Simulation summary

MgRuIrSi (F-43m) by r²SCAN -> spectral position of the reflectivity minimum 680 nm, reflectance at the dip 26 %
K<sub>2</sub>Ag<sub>2</sub>GeSe<sub>4</sub> (Fddd, No. 70) by r²SCAN+rVV10 -> heat of formation -0.7 eV per atom
PtSO<sub>4</sub> (Ibam, No. 72) by r²SCAN+rVV10 shifted to the HSE06 gap -> E<sub>onset</sub> (direct absorption, α = 1/μm) 3.86 eV, calculated E<sub>onset</sub> − E<sub>g</sub> 0.76 eV, E<sub>onset</sub> (direct absorption, α = 10/μm) 6.06 eV, 589 nm absorption coefficient due to k-conserving transitions 0.00 per μm, ideal PCE at 0.5 μm absorber thickness (direct transitions only) 0.2 %
SrBi2O3(TeO3) (R3) by r²SCAN -> elastic tensor component C<sub>11</sub> 90.4 GPa, elastic tensor component C<sub>12</sub> 57.6 GPa, elastic tensor component C<sub>13</sub> 17.3 GPa, elastic tensor component C<sub>33</sub> 19.7 GPa, elastic tensor component C<sub>44</sub> 26.5 GPa, elastic tensor component C<sub>14</sub> -7.3 GPa
Rb<sub>4</sub>Ge<sub>3</sub>B<sub>6</sub>O<sub>17</sub> (Cc, No. 9) by r²SCAN + spin-orbit coupling -> spin splitting ΔE<sub>VB</sub> 0.00 meV, SOC-induced conduction-band spin splitting 0.00 meV
hafnium cobalt palladium phosphide Hf<sub>4</sub>CoPdP<sub>2</sub> (Pm, No. 6) by r²SCAN -> nearest-neighbour Co–P distance 2.34 angstrom, nearest-neighbour Pd–P distance 2.46 angstrom, nearest-neighbour Hf–Co distance 2.61 angstrom, nearest-neighbour Hf–P distance 2.62 angstrom
titanium tungsten oxide Ti<sub>7</sub>W<sub>6</sub>O<sub>30</sub> (P1, No. 1) by r²SCAN+U -> calculated bandgap energy 0.0 eV
cesium mercury thallium telluride Cs<sub>2</sub>HgTl<sub>2</sub>Te<sub>2</sub> (C2/m, No. 12) by r²SCAN+rVV10 -> electron band mass 0.50 mₑ
actinium nickel plutonium sulfide AcNiPuS<sub>4</sub> (P-1, No. 2) by HSE06 -> calculated minimum direct energy gap 1.31 eV
TlCuPu2S4 (Cmcm) by HSE06 -> calculated bandgap energy 1.6 eV
YMgRh intermetallic (Pnma, No. 62) by r²SCAN -> N_4d(E<sub>F</sub>) of Y in states/(eV·Y atom) 0.63, N_4d(E<sub>F</sub>) of Rh in states/(eV·Rh atom) 0.25
Nb2Ni2In (P42/mnm) by r²SCAN -> small-sphere absorption in water over the 400–700 nm range 11 μm²/μm³, small-sphere absorption in water over the 700–1350 nm range 3.7 μm²/μm³
Ba5Ge3 (P4/ncc) by r²SCAN -> ρλ figure of merit along the worst transport axis 292 ×10⁻¹⁶ Ω m²
strontium copper oxide SrCu<sub>3</sub>O<sub>4</sub> (Cmmm, No. 65) by r²SCAN -> valence-band separation E<sub>v1</sub> − E<sub>v2</sub> within the VBM spin channel 0.53 eV
yttrium tin phosphide Y<sub>5</sub>Sn<sub>3</sub>P (P6<sub>3</sub>/mcm, No. 193) by r²SCAN -> volume per atom 27 Å3/atom
Ca2SnRuO6 (P21/c) by r²SCAN -> zz component of the Ca electric-field-gradient tensor in its principal axis system -2.64 ×10²¹ V/m², η of the EFG at Ca 0.46, absolute value of the nuclear quadrupole coupling constant of calcium 2.61 MHz, highest NQR transition frequency for Ca 0.546 MHz, zz component of the Sn electric-field-gradient tensor in its principal axis system 6.60 ×10²¹ V/m², η of the EFG at Sn 0.45
Sc<sub>4</sub>Ag<sub>3</sub>Zn intermetallic (P4/mmm, No. 123) by r²SCAN -> small-sphere absorption in water over the 400–700 nm range 25 μm²/μm³, small-sphere absorption in water over the 700–1350 nm range 9.6 μm²/μm³
Ba₆AgN₂ (C2/m, monoclinic) by r²SCAN+rVV10 -> magnetic polarization J 0.009 T, Fermi-level spin polarization -33 %
FeCo<sub>3</sub> intermetallic (Imma, No. 74) by r²SCAN -> volume per atom 11 Å3/atom
NiPd4Pt4 (I4/mmm) by r²SCAN -> heat of formation 0.0 eV per atom
strontium lanthanum copper selenide SrLaCuSe<sub>3</sub> (Cmcm, No. 63) by r²SCAN+rVV10 -> elastic tensor component C<sub>44</sub> 0.5 GPa, elastic tensor component C<sub>55</sub> 30.1 GPa, elastic tensor component C<sub>66</sub> 36.8 GPa
ScHfPd<sub>4</sub> intermetallic (C2/m, No. 12) by r²SCAN -> L* (CIELAB colour) 68, CIELAB a* (+ red, − green) 2, b* 3, C*<sub>ab</sub> 3
Tl2GeCl4F2 (C2/m) by r²SCAN+rVV10 -> energy offset between the first and second valence bands 0.14 eV
marcasite-type FeP<sub>2</sub> (Pnnm, No. 58) by r²SCAN shifted to the HSE06 gap -> real part of the refractive index for E ∥ a at 589 nm 4.27, index of refraction for b-polarized light (589 nm) 4.80, index of refraction along c at a wavelength of 589 nm 4.08
Cu<sub>2</sub>AuGa intermetallic (Pmmn, No. 59) by r²SCAN -> elastic tensor component C<sub>11</sub> 219 GPa, elastic tensor component C<sub>12</sub> 118 GPa, elastic tensor component C<sub>13</sub> 122 GPa, elastic tensor component C<sub>22</sub> 185 GPa, elastic tensor component C<sub>23</sub> 118 GPa, elastic tensor component C<sub>33</sub> 190 GPa
Cu<sub>6</sub>OF<sub>11</sub> (P1, No. 1) by r²SCAN -> nearest-neighbour Cu–O distance 1.83 angstrom, nearest-neighbour Cu–F distance 1.88 angstrom
strontium molybdenum nitride Sr<sub>3</sub>Mo<sub>2</sub>N<sub>6</sub> (Imm2, No. 44) by r²SCAN -> 4d-projected electron count per Mo site in the occupied bands 3.8, DOS-weighted average of E − E<sub>VBM</sub> over occupied Mo 4d states -3.59 eV, 2p-projected electron count per N site in the occupied bands 4.2, DOS-weighted average of E − E<sub>VBM</sub> over occupied N 2p states -2.15 eV
magnesium gallium germanide MgGa<sub>2</sub>Ge (P4/mmm, No. 123) by r²SCAN -> Drude plasma energy ħΩ_p 10.09 eV, √⟨v_F²⟩ 13.6 ×10⁵ m/s, ρλ 6.89 ×10⁻¹⁶ Ω m², minimum plasma energy ħω_p 9.67 eV, largest principal value of ω<sub>p</sub> 10.89 eV, best-axis ρλ 6.05 ×10⁻¹⁶ Ω m²
lithium magnesium manganese fluoride Li<sub>2</sub>MgMnF<sub>6</sub> (R3, No. 146) by r²SCAN+U -> calculated minimum direct energy gap 4.79 eV
Ge<sub>5</sub>Se<sub>6</sub> (C2/m, No. 12) by r²SCAN -> elastic tensor component C<sub>11</sub> 78.1 GPa, elastic tensor component C<sub>12</sub> 20.6 GPa, elastic tensor component C<sub>13</sub> 28.4 GPa, elastic tensor component C<sub>22</sub> 63.6 GPa, elastic tensor component C<sub>23</sub> 22.0 GPa, elastic tensor component C<sub>33</sub> 68.8 GPa
RbGeSbTe<sub>3</sub> (P2<sub>1</sub>/m, No. 11) by r²SCAN+rVV10 -> mean Rb Bader volume 29.2 Å3, mean Ge Bader volume 21.9 Å3, mean Sb Bader volume 24.1 Å3, mean Te Bader volume 44.5 Å3
Sc<sub>4</sub>Cr<sub>2</sub>Si<sub>3</sub>C<sub>3</sub> (C2/c, No. 15) by r²SCAN -> Drude plasma energy ħΩ_p 1.14 eV, √⟨v_F²⟩ 1.62 ×10⁵ m/s, ρλ 74.8 ×10⁻¹⁶ Ω m², minimum plasma energy ħω_p 0.97 eV, largest principal value of ω<sub>p</sub> 1.29 eV, best-axis ρλ 70.8 ×10⁻¹⁶ Ω m²